Calculated properties

crystal & case & theory & remark & integrated IR absorption intensity per cell, polarised along the surface normal [km/mol] \\
\hline
α-cristobalite SiO2(101) with 4.9 single silanols per nm² & band of the umbrella of CH3 bonded to Al (2 modes per cell) at the reacting site after the step Hf-O-H* + AlMe3 → Hf-O-AlMe2* + CH4 (earlier: HfCl4 binds at O-H and loses Cl as HCl, then H2O replaces the grafted group's Cl with OH, releasing HCl (three times)), 1.6 nm² cell & r²SCAN+rVV10 & not checked against measurements; the product may have lower forms & 32 \\